First-principles data

Crystal	Space group	Method	Density ρ [g/cm³]	Signed distance to the hull of all other phases (positive above) [meV atom⁻¹]	Crystal binding energy relative to isolated atoms [eV/atom]	Density of states at the Fermi level [per eV per atom]
Ti3MoC4	Cmmm	r2SCAN	5.90	48	7.04	0.36